Calculated properties

With LAK on r²SCAN geometries, we obtain for a Ga atom (neighbours O at 1.83, 1.85, 1.87 and 1.87 Å; nearest metal Zn at 2.82 Å; 4.46 Å from the defect) at an O vacancy (charge +1; the missing O was bonded to 1 Ga and 3 Zn; nearest metals Ga at 1.6 Å, Zn at 2.0 Å, Zn at 2.2 Å, Zn at 2.3 Å and Zn at 3.2 Å) in amorphous gallium-zinc oxide (1:2 Ga:Zn) (remark: not checked against measurements; a learned potential made the glass; the isotropic part lacks core polarization; this form is never the stable one in HSE06) an isotropic ⁶⁹Ga hyperfine coupling of 72.6 MHz, a principal ⁶⁹Ga hyperfine value (smallest in size) of 69.3 MHz, a principal ⁶⁹Ga hyperfine value (middle in size) of 69.5 MHz and a principal ⁶⁹Ga hyperfine value (largest in size) of 79.0 MHz. With LAK on r²SCAN geometries, we obtain for a Ga atom (neighbours O at 1.82, 1.84 and 1.88 Å; nearest metal Ga at 2.85 Å; 1.9 Å from the defect) with the most spin in its sphere at an O vacancy (charge +1; the missing O was bonded to 3 Ga; nearest metals Ga at 1.7 Å, Ga at 1.9 Å, Ga at 2.2 Å, Ga at 3.4 Å and Ga at 3.5 Å) in In-Ga-Zn oxide (amorphous, 1:3:2 metal atomic ratio) (remark: not checked against measurements; a learned potential made the glass; the isotropic part lacks core polarization; this form is never the stable one in HSE06) an isotropic ⁶⁹Ga hyperfine coupling of 1485 MHz, a principal ⁶⁹Ga hyperfine value (smallest in size) of 1415 MHz, a principal ⁶⁹Ga hyperfine value (middle in size) of 1419 MHz and a principal ⁶⁹Ga hyperfine value (largest in size) of 1622 MHz. Calculations on a Ga atom (neighbours O at 1.87, 1.90 and 1.92 Å; nearest metal Ga at 2.81 Å; 1.77 Å from the defect) with the most spin in its sphere at an O vacancy (charge +1; the missing O was bonded to 1 Ga and 2 Zn; nearest metals Ga at 1.8 Å, Zn at 2.6 Å, Zn at 2.8 Å, In at 3.0 Å and Ga at 3.7 Å) in low-density amorphous structure of InGaZnO<sub>4</sub> at 4.75 grams per cubic centimetre with LAK on r²SCAN geometries (remark: not checked against measurements; a learned potential made the glass; the isotropic part lacks core polarization; this form is never the stable one in HSE06) yield an isotropic ⁶⁹Ga hyperfine coupling of 3031 MHz, a principal ⁶⁹Ga hyperfine value (smallest in size) of 2955 MHz, a principal ⁶⁹Ga hyperfine value (middle in size) of 2956 MHz and a principal ⁶⁹Ga hyperfine value (largest in size) of 3181 MHz. With r²SCAN, we obtain for a Ga atom (neighbours O at 1.82, 1.87 and 1.89 Å; H at 1.58 Å; nearest metal Zn at 2.86 Å; 1.58 Å from the defect) at an O vacancy holding one H (charge 0; as H on metal; the missing O was bonded to 2 Ga and 1 Zn; nearest metals Ga at 1.6 Å, Zn at 2.1 Å, Ga at 2.3 Å, Ga at 3.1 Å and Zn at 3.1 Å) in amorphous In-Ga-Zn oxide (In:Ga:Zn = 1:2:1) (remark: not checked against measurements; a learned potential made the glass; this method's Ga and In couplings were 30 to 70% too small in two measured radicals; the isotropic part lacks core polarization; this form is never the stable one in HSE06) an isotropic ⁶⁹Ga hyperfine coupling of 53.2 MHz, a principal ⁶⁹Ga hyperfine value (smallest in size) of 46.9 MHz, a principal ⁶⁹Ga hyperfine value (middle in size) of 47.3 MHz and a principal ⁶⁹Ga hyperfine value (largest in size) of 65.4 MHz. Calculations on a Ga atom (neighbours O at 1.85, 1.87, 1.89, 2.00 and 2.17 Å; nearest metal Ga at 2.92 Å; 4.64 Å from the defect) at an O vacancy (charge +1; the missing O was bonded to 1 In, 2 Ga and 1 Zn; nearest metals Ga at 1.8 Å, In at 2.3 Å, Zn at 2.7 Å, Ga at 2.8 Å and Zn at 3.2 Å) in In-Ga-Zn oxide (amorphous, 1:4:1 metal atomic ratio) with LAK on r²SCAN geometries (remark: not checked against measurements; a learned potential made the glass; the isotropic part lacks core polarization; this form is never the stable one in HSE06) yield an isotropic ⁶⁹Ga hyperfine coupling of 140 MHz, a principal ⁶⁹Ga hyperfine value (smallest in size) of 136 MHz, a principal ⁶⁹Ga hyperfine value (middle in size) of 136 MHz and a principal ⁶⁹Ga hyperfine value (largest in size) of 148 MHz. With r²SCAN, we obtain for the metal with the most spin at interstitial H (charge 0; with a neutral H atom or a hole on O) in Ga<sub>2</sub>O<sub>3</sub> with an amorphous structure (remark: not checked against measurements; a learned potential made the glass; this method's Ga and In couplings were 30 to 70% too small in two measured radicals; the isotropic part lacks core polarization; such forms are almost never the stable ones; some sites aren't minima in HSE06; some sites ionize in HSE06) an isotropic ⁶⁹Ga hyperfine coupling (mean over 7 sites where that is Ga) of -54.0 MHz, an isotropic ⁶⁹Ga hyperfine coupling (lowest of 7 sites where that is Ga) of -198 MHz, an isotropic ⁶⁹Ga hyperfine coupling (highest of 7 sites where that is Ga) of 147 MHz and a scatter (1σ) of the isotropic ⁶⁹Ga hyperfine coupling (over 7 sites where that is Ga) of 120 MHz. Calculations on a Ga atom (neighbours O at 1.89, 1.91, 1.92, 1.95 and 1.96 Å; nearest metal Ga at 2.93 Å; 4.8 Å from the defect) at an O vacancy (charge +1; the missing O was bonded to 1 In and 3 Ga; nearest metals Ga at 1.8 Å, Ga at 1.8 Å, Ga at 2.3 Å, In at 2.8 Å and Ga at 3.1 Å) in amorphous indium-gallium oxide (1:2 In:Ga) with LAK on r²SCAN geometries (remark: not checked against measurements; a learned potential made the glass; the isotropic part lacks core polarization; this form is never the stable one in HSE06) yield an isotropic ⁶⁹Ga hyperfine coupling of 41.1 MHz, a principal ⁶⁹Ga hyperfine value (smallest in size) of 39.0 MHz, a principal ⁶⁹Ga hyperfine value (middle in size) of 39.2 MHz and a principal ⁶⁹Ga hyperfine value (largest in size) of 45.2 MHz. Calculations on a Ga atom (neighbours O at 1.88, 1.88, 1.92, 1.93 and 2.14 Å; nearest metal Ga at 2.85 Å; 4.86 Å from the defect) at an O vacancy (charge +1; the missing O was bonded to 3 Ga; nearest metals Ga at 1.6 Å, Ga at 2.3 Å, Ga at 2.5 Å, Ga at 2.9 Å and Ga at 3.3 Å) in amorphous gallium-zinc oxide (5:1 Ga:Zn) with r²SCAN (remark: not checked against measurements; a learned potential made the glass; it may ionize in a larger cell; this method's Ga and In couplings were 30 to 70% too small in two measured radicals; the isotropic part lacks core polarization; this form is never the stable one in HSE06) yield an isotropic ⁶⁹Ga hyperfine coupling of 77.9 MHz, a principal ⁶⁹Ga hyperfine value (smallest in size) of 76.5 MHz, a principal ⁶⁹Ga hyperfine value (middle in size) of 76.7 MHz and a principal ⁶⁹Ga hyperfine value (largest in size) of 80.4 MHz. Calculations on a Ga atom (neighbours O at 1.82, 1.85, 1.89 and 1.96 Å; nearest metal Zn at 2.87 Å; 1.78 Å from the defect) at an O vacancy (charge +1; the missing O was bonded to 3 Ga; nearest metals Ga at 1.6 Å, Ga at 1.8 Å, Ga at 1.9 Å, Ga at 3.3 Å and Zn at 3.5 Å) in amorphous Ga-Zn oxide (Ga:Zn = 2:1) with HSE06 on r²SCAN geometries (remark: not checked against measurements; a learned potential made the glass; it may ionize in a larger cell; this method's Ga and In couplings were 30 to 70% too small in two measured radicals; the isotropic part lacks core polarization; this form is never the stable one in HSE06) yield an isotropic ⁶⁹Ga hyperfine coupling of 163 MHz, a principal ⁶⁹Ga hyperfine value (smallest in size) of 158 MHz, a principal ⁶⁹Ga hyperfine value (middle in size) of 159 MHz and a principal ⁶⁹Ga hyperfine value (largest in size) of 171 MHz. Calculations on a Ga atom (neighbours O at 1.84, 1.88, 1.99, 1.99 and 2.05 Å; nearest metal Ga at 2.78 Å; 4.8 Å from the defect) at an O vacancy (charge +1; the missing O was bonded to 3 Ga; nearest metals Ga at 1.8 Å, Ga at 1.8 Å, Ga at 2.0 Å, Ga at 3.3 Å and Ga at 3.5 Å) in amorphous indium-gallium oxide (1:5 In:Ga) with LAK on r²SCAN geometries (remark: not checked against measurements; a learned potential made the glass; the isotropic part lacks core polarization; this form is never the stable one in HSE06) yield an isotropic ⁶⁹Ga hyperfine coupling of 37.9 MHz, a principal ⁶⁹Ga hyperfine value (smallest in size) of 34.6 MHz, a principal ⁶⁹Ga hyperfine value (middle in size) of 34.8 MHz and a principal ⁶⁹Ga hyperfine value (largest in size) of 44.3 MHz. With HSE06 on r²SCAN geometries, we obtain for a Ga atom (neighbours O at 1.84, 1.88, 1.93 and 1.95 Å; nearest metal In at 2.97 Å; 1.8 Å from the defect) at an O vacancy (charge +1; the missing O was bonded to 1 In, 2 Ga and 1 Zn; nearest metals Ga at 1.8 Å, Ga at 1.9 Å, In at 2.2 Å, Zn at 2.2 Å and In at 3.7 Å) in In-Ga-Zn oxide (amorphous, 2:1:1 metal atomic ratio) (remark: not checked against measurements; a learned potential made the glass; this method's Ga and In couplings were 30 to 70% too small in two measured radicals; the isotropic part lacks core polarization; this form is never the stable one in HSE06) an isotropic ⁶⁹Ga hyperfine coupling of 323 MHz, a principal ⁶⁹Ga hyperfine value (smallest in size) of 301 MHz, a principal ⁶⁹Ga hyperfine value (middle in size) of 304 MHz and a principal ⁶⁹Ga hyperfine value (largest in size) of 366 MHz. With LAK on r²SCAN geometries, we obtain for a Ga atom (neighbours O at 1.82, 1.84, 1.84 and 1.88 Å; nearest metal In at 3.05 Å; 4.82 Å from the defect) at an O vacancy (charge +1; the missing O was bonded to 2 In and 2 Ga; nearest metals Ga at 1.8 Å, Ga at 1.9 Å, In at 2.6 Å, In at 2.9 Å and Ga at 3.4 Å) in amorphous indium-gallium oxide (2:1 In:Ga) (remark: not checked against measurements; a learned potential made the glass; the isotropic part lacks core polarization; this form is never the stable one in HSE06) an isotropic ⁶⁹Ga hyperfine coupling of 82.0 MHz, a principal ⁶⁹Ga hyperfine value (smallest in size) of 78.0 MHz, a principal ⁶⁹Ga hyperfine value (middle in size) of 78.4 MHz and a principal ⁶⁹Ga hyperfine value (largest in size) of 89.7 MHz. Calculations on a Ga atom (neighbours O at 1.85, 1.85 and 1.87 Å; nearest metal Zn at 2.89 Å; 1.87 Å from the defect) with the most spin in its sphere at an O vacancy (charge +1; the missing O was bonded to 1 In, 1 Ga and 1 Zn; nearest metals Ga at 1.9 Å, Zn at 2.1 Å, Zn at 2.6 Å, In at 3.0 Å and Ga at 3.7 Å) in amorphous In-Ga-Zn oxide (In:Ga:Zn = 2:1:2) with HSE06 on r²SCAN geometries (remark: not checked against measurements; a learned potential made the glass; this method's Ga and In couplings were 30 to 70% too small in two measured radicals; the isotropic part lacks core polarization; this form is never the stable one in HSE06) yield an isotropic ⁶⁹Ga hyperfine coupling of 1661 MHz, a principal ⁶⁹Ga hyperfine value (smallest in size) of 1585 MHz, a principal ⁶⁹Ga hyperfine value (middle in size) of 1590 MHz and a principal ⁶⁹Ga hyperfine value (largest in size) of 1807 MHz. Calculations on a Ga atom (neighbours O at 1.80, 1.83 and 1.87 Å; nearest metal Zn at 2.75 Å; 1.88 Å from the defect) with the most spin in its sphere at an O vacancy (charge +1; the missing O was bonded to 1 In, 1 Ga and 2 Zn; nearest metals Zn at 1.8 Å, Ga at 1.9 Å, In at 2.2 Å, Zn at 2.4 Å and In at 3.4 Å) in In-Ga-Zn oxide (amorphous, 1:1:2 metal atomic ratio) with r²SCAN (remark: not checked against measurements; a learned potential made the glass; it may ionize in a larger cell; this method's Ga and In couplings were 30 to 70% too small in two measured radicals; the isotropic part lacks core polarization; this form is never the stable one in HSE06) yield an isotropic ⁶⁹Ga hyperfine coupling of 938 MHz, a principal ⁶⁹Ga hyperfine value (smallest in size) of 885 MHz, a principal ⁶⁹Ga hyperfine value (middle in size) of 888 MHz and a principal ⁶⁹Ga hyperfine value (largest in size) of 1040 MHz. With LAK on r²SCAN geometries, we obtain for a Ga atom (neighbours O at 1.84, 1.84, 1.85 and 1.87 Å; nearest metal Zn at 2.95 Å; 2.94 Å from the defect) at interstitial H (charge 0; as H on metal; nearest metals Zn at 1.8 Å, Zn at 1.8 Å, Ga at 2.9 Å, Ga at 2.9 Å and Zn at 3.2 Å) in In-Ga-Zn oxide (amorphous, 1:3:6 metal atomic ratio) (remark: a learned potential made the glass; the structure isn't a minimum in HSE06; the isotropic part lacks core polarization; this form is never the stable one in HSE06) an isotropic ⁶⁹Ga hyperfine coupling of -46.4 MHz, a principal ⁶⁹Ga hyperfine value (smallest in size) of -44.4 MHz, a principal ⁶⁹Ga hyperfine value (middle in size) of -46.7 MHz and a principal ⁶⁹Ga hyperfine value (largest in size) of -48.1 MHz. With r²SCAN, we obtain for a Ga atom (neighbours O at 1.86, 1.90 and 1.92 Å; nearest metal Zn at 2.92 Å; 1.91 Å from the defect) with the most spin in its sphere at an O vacancy (charge +1; the missing O was bonded to 1 Ga and 3 Zn; nearest metals Ga at 1.9 Å, Zn at 2.5 Å, Zn at 2.6 Å, Zn at 2.7 Å and Ga at 3.6 Å) in amorphous Ga-Zn oxide (Ga:Zn = 1:1) (remark: not checked against measurements; a learned potential made the glass; this method's Ga and In couplings were 30 to 70% too small in two measured radicals; the isotropic part lacks core polarization; this form is never the stable one in HSE06) an isotropic ⁶⁹Ga hyperfine coupling of 3202 MHz, a principal ⁶⁹Ga hyperfine value (smallest in size) of 3126 MHz, a principal ⁶⁹Ga hyperfine value (middle in size) of 3128 MHz and a principal ⁶⁹Ga hyperfine value (largest in size) of 3351 MHz. Calculations on a Ga atom (neighbours O at 1.84, 1.85, 1.89 and 1.92 Å; nearest metal Zn at 3.03 Å; 4.39 Å from the defect) at an O vacancy (charge +1; the missing O was bonded to 1 In and 2 Ga; nearest metals Ga at 1.8 Å, Ga at 2.0 Å, In at 2.3 Å, Ga at 3.4 Å and Zn at 3.6 Å) in In-Ga-Zn oxide (amorphous, 2:3:1 metal atomic ratio) with HSE06 on r²SCAN geometries (remark: not checked against measurements; a learned potential made the glass; this method's Ga and In couplings were 30 to 70% too small in two measured radicals; the isotropic part lacks core polarization; this form is never the stable one in HSE06) yield an isotropic ⁶⁹Ga hyperfine coupling of 75.0 MHz, a principal ⁶⁹Ga hyperfine value (smallest in size) of 72.4 MHz, a principal ⁶⁹Ga hyperfine value (middle in size) of 72.6 MHz and a principal ⁶⁹Ga hyperfine value (largest in size) of 80.0 MHz. Calculations on a Ga atom (neighbours O at 1.80, 1.80 and 1.87 Å; nearest metal In at 2.99 Å; 2.08 Å from the defect) at an O vacancy (charge +1; the missing O was bonded to 1 In and 2 Ga; nearest metals Ga at 1.8 Å, Ga at 2.1 Å, In at 2.6 Å, Ga at 3.3 Å and Zn at 3.6 Å) in In-Ga-Zn oxide (amorphous, 3:2:1 metal atomic ratio) with r²SCAN (remark: not checked against measurements; a learned potential made the glass; it may ionize in a larger cell; this method's Ga and In couplings were 30 to 70% too small in two measured radicals; the isotropic part lacks core polarization; this form is never the stable one in HSE06) yield an isotropic ⁶⁹Ga hyperfine coupling of 344 MHz, a principal ⁶⁹Ga hyperfine value (smallest in size) of 325 MHz, a principal ⁶⁹Ga hyperfine value (middle in size) of 328 MHz and a principal ⁶⁹Ga hyperfine value (largest in size) of 379 MHz. With LAK on r²SCAN geometries, we obtain for a Ga atom (neighbours O at 1.83, 1.86, 1.86 and 1.89 Å; nearest metal Zn at 2.91 Å; 5.05 Å from the defect) at an O vacancy (charge +1; the missing O was bonded to 4 Zn; nearest metals Zn at 1.8 Å, Zn at 2.3 Å, Zn at 2.5 Å, Zn at 2.7 Å and Zn at 3.1 Å) in amorphous gallium-zinc oxide (1:5 Ga:Zn) (remark: not checked against measurements; a learned potential made the glass; it may ionize in a larger cell; the isotropic part lacks core polarization; this form is never the stable one in HSE06) an isotropic ⁶⁹Ga hyperfine coupling of 83.7 MHz, a principal ⁶⁹Ga hyperfine value (smallest in size) of 80.4 MHz, a principal ⁶⁹Ga hyperfine value (middle in size) of 80.6 MHz and a principal ⁶⁹Ga hyperfine value (largest in size) of 90.1 MHz.